According to r²SCAN, a Ga atom (neighbours O at 1.79, 1.80, 1.89 and 1.93 Å; nearest metal In at 3.04 Å) in amorphous InGaZnO4 of low density (5.53 g/cm³) (defect-free, quenched sample 5) (remark: not checked against measurements; a learned potential made the glass) has an initial-state Ga 1s binding energy relative to the average for gallium in the defect-free film of 0.54 eV.